Task: estimate the HSE06 (relaxed in HSE06) result for the F_O defect in a-In-Zn-O (In/Zn = 1/3) (remark: a learned potential made the glass; not checked against measurements; the sites that gave a value needn't be typical).
Answer: width (standard deviation) of the distribution over sites of V_O filling energies (from half a molecule of F₂, charge going from 0 to +1, E_F = E_CBM) 0.31 eV